Simulation summary

MgO(100)-supported Co_5 cluster (bare support), most stable 3D or vertical isomer | r²SCAN+rVV10 | shortest Co-Co distance within the cluster: 2.25 Å | shortest distance to a surface O atom: 2.01 Å | net Bader charge on the cluster: -0.30 e | net Hirshfeld spin moment on the cluster: 10.7 μB | adhesion energy against the free cluster frozen in this shape (positive if bound): 4.08 eV
RuO2(110)-supported Co_6 cluster (bare support), most stable flat-lying geometry | DFT-PBEsol (remark: the slab's magnetism may be an artefact) | shortest Co-Co distance within the cluster: 2.23 Å | shortest distance to a surface O atom: 1.86 Å | net Bader charge on the cluster: 2.80 e | net Hirshfeld spin moment on the cluster: 11.8 μB | adhesion energy against the free cluster frozen in this shape (positive if bound): 13.22 eV
a 2-atom Co cluster on Si(111), with one H on each top Si atom, lowest form found, including any reaction with the surface | r²SCAN+rVV10 (remark: it reacts with the surface, and a lower structure may well be missing) | shortest Co-Co distance within the cluster: 2.59 Å | shortest distance to a surface H atom: 1.65 Å | net Bader charge on the cluster: -0.28 e | net Hirshfeld spin moment on the cluster: 1.7 μB | adhesion energy against the free cluster frozen in this shape (positive if bound): 4.63 eV
2-atom Co cluster on chlorinated monoclinic HfO2(-111), with 2.3 terminal Cl and 6.9 bridging Cl per nm², putative ground state, reactive adsorption included | r²SCAN+rVV10 (remark: it reacts with the surface, and a lower structure may well be missing) | shortest Co-Co distance within the cluster: 2.38 Å | shortest distance to a surface O atom: 2.00 Å | net Bader charge on the cluster: 0.63 e | net Hirshfeld spin moment on the cluster: 2.5 μB | adhesion energy against the free cluster frozen in this shape (positive if bound): 4.04 eV
clean distorted cubic TaN(100) surface with an adsorbed Co_5 cluster, most stable 3D or vertical isomer | DFT-PBEsol (remark: a soft, vacancy-free slab, unlike the real crystal) | shortest Co-Co distance within the cluster: 2.27 Å | shortest distance to a surface N atom: 1.86 Å | net Bader charge on the cluster: -0.29 e | net Hirshfeld spin moment on the cluster: 6.6 μB | adhesion energy against the free cluster frozen in this shape (positive if bound): 9.75 eV
TiC(100)-supported Co_4 cluster (bare support), most stable flat-lying geometry | r²SCAN+rVV10 | shortest Co-Co distance within the cluster: 2.20 Å | shortest distance to a surface C atom: 1.84 Å | net Bader charge on the cluster: 0.45 e | net Hirshfeld spin moment on the cluster: 7.6 μB | adhesion energy against the free cluster frozen in this shape (positive if bound): 8.52 eV
a 2-atom Co cluster on Cu(100), lowest flat-lying form | r²SCAN+rVV10 | shortest Co-Co distance within the cluster: 2.43 Å | shortest distance to a surface Cu atom: 2.37 Å | net Bader charge on the cluster: 0.22 e | net Hirshfeld spin moment on the cluster: 4.2 μB | adhesion energy against the free cluster frozen in this shape (positive if bound): 5.40 eV
a 4-atom Co cluster on monolayer h-BN, lowest heaped or upright form | r²SCAN+rVV10 | shortest Co-Co distance within the cluster: 2.23 Å | shortest distance to a surface N atom: 2.05 Å | net Bader charge on the cluster: 0.25 e | net Hirshfeld spin moment on the cluster: 8.1 μB | adhesion energy against the free cluster frozen in this shape (positive if bound): 1.43 eV
monolayer WSe2 with an adsorbed Co_3 cluster, most stable 3D or vertical isomer | r²SCAN+rVV10 | shortest Co-Co distance within the cluster: 2.21 Å | shortest distance to a surface Se atom: 2.25 Å | net Bader charge on the cluster: 0.46 e | net Hirshfeld spin moment on the cluster: 5.1 μB | adhesion energy against the free cluster frozen in this shape (positive if bound): 2.54 eV
Co6 cluster on Co(0001), most stable flat-lying geometry | RPBE | shortest Co-Co distance within the cluster: 2.43 Å | shortest distance to a surface Co atom: 2.33 Å | net Bader charge on the cluster: 0.09 e | net Hirshfeld spin moment on the cluster: 11.7 μB | adhesion energy against the free cluster frozen in this shape (positive if bound): 11.14 eV
Co_5 on the α-cristobalite SiO2(101) surface, surface F concentration 4.9 nm⁻², most stable 3D or vertical isomer | r²SCAN+rVV10 | shortest Co-Co distance within the cluster: 2.28 Å | shortest distance to a surface O atom: 1.96 Å | net Bader charge on the cluster: 0.87 e | net Hirshfeld spin moment on the cluster: 10.8 μB | adhesion energy against the free cluster frozen in this shape (positive if bound): 1.35 eV
Co2/Si0.5Ge0.5(100)-(2×1):H (one H per surface dimer atom), putative ground state, reactive adsorption included | r²SCAN+rVV10 (remark: it reacts with the surface, and a lower structure may well be missing) | shortest Co-Co distance within the cluster: 2.50 Å | shortest distance to a surface H atom: 1.58 Å | net Bader charge on the cluster: -0.73 e | net Hirshfeld spin moment on the cluster: 1.5 μB | adhesion energy against the free cluster frozen in this shape (positive if bound): 4.93 eV
a 6-atom Co cluster on bare TiN(111), ending in Ti, lowest flat-lying form | DFT-PBEsol (remark: the slab's magnetism may be an artefact) | shortest Co-Co distance within the cluster: 2.38 Å | shortest distance to a surface Ti atom: 2.32 Å | net Bader charge on the cluster: -3.56 e | net Hirshfeld spin moment on the cluster: 5.5 μB | adhesion energy against the free cluster frozen in this shape (positive if bound): 17.59 eV
Co_4 on ML 1T-PtSe2, most stable 3D or vertical isomer | r²SCAN+rVV10 (remark: the heaped form may be barely stable, or a saddle) | shortest Co-Co distance within the cluster: 2.30 Å | shortest distance to a surface Se atom: 2.28 Å | net Bader charge on the cluster: 1.14 e | net Hirshfeld spin moment on the cluster: 7.1 μB | adhesion energy against the free cluster frozen in this shape (positive if bound): 4.53 eV
monolayer WS2 with an adsorbed Co_4 cluster, most stable 3D or vertical isomer | r²SCAN+rVV10 | shortest Co-Co distance within the cluster: 2.36 Å | shortest distance to a surface S atom: 2.10 Å | net Bader charge on the cluster: 1.12 e | net Hirshfeld spin moment on the cluster: 6.1 μB | adhesion energy against the free cluster frozen in this shape (positive if bound): 4.35 eV
6-atom Co cluster on the Al(111) surface, most stable flat-lying geometry | r²SCAN+rVV10 | shortest Co-Co distance within the cluster: 2.35 Å | shortest distance to a surface Al atom: 2.35 Å | net Hirshfeld spin moment on the cluster: 9.8 μB | adhesion energy against the free cluster frozen in this shape (positive if bound): 11.55 eV
cluster of 5 Co atoms on the clean β-Si3N4(0001) surface, most stable 3D or vertical isomer | r²SCAN+rVV10 (remark: an atom lies within the surface; the surface is metastable, as it has a lower form) | shortest Co-Co distance within the cluster: 2.37 Å | shortest distance to a surface N atom: 1.93 Å | net Bader charge on the cluster: 2.34 e | net Hirshfeld spin moment on the cluster: 6.5 μB | adhesion energy against the free cluster frozen in this shape (positive if bound): 14.20 eV
6-atom Co cluster on the Ru(0001) surface, most stable 3D or vertical isomer | r²SCAN+rVV10 (remark: the program warned about an electronic state) | shortest Co-Co distance within the cluster: 2.23 Å | shortest distance to a surface Ru atom: 2.44 Å | net Bader charge on the cluster: 0.66 e | net Hirshfeld spin moment on the cluster: 12.6 μB | adhesion energy against the free cluster frozen in this shape (positive if bound): 13.13 eV
a 6-atom Co cluster on Ti(0001), lowest flat-lying form | DFT-PBEsol (remark: the program warned about an electronic state; the slab's magnetism may be an artefact; its magnetic state differs between methods) | shortest Co-Co distance within the cluster: 2.49 Å | shortest distance to a surface Ti atom: 2.21 Å | net Hirshfeld spin moment on the cluster: 0.0 μB | adhesion energy against the free cluster frozen in this shape (positive if bound): 23.90 eV